Computed values

TiO₂ (amorphous), reaction Ti-O + HCl → Ti-Cl + H-O of one molecule with one Ti-O bond, at one 2.08 Å bond picked for a low transition state and for a low product, with the attacked Ti bonded to 5 O, and the leaving O to 2 Ti at an angle of 143° to the bond, in the product
functional: r2SCAN+rVV10
remark: a learned potential made the glass; other bonds change too; the molecule falls apart with no barrier; the attacked bond doesn't fully break
distance from the attacked Ti to the leaving O: 2.28 Å
distance from the attacked Ti to the molecule's Cl: 2.60 Å
distance from the molecule's Cl to the transferred H: 3.11 Å
distance from the leaving O to the transferred H: 0.98 Å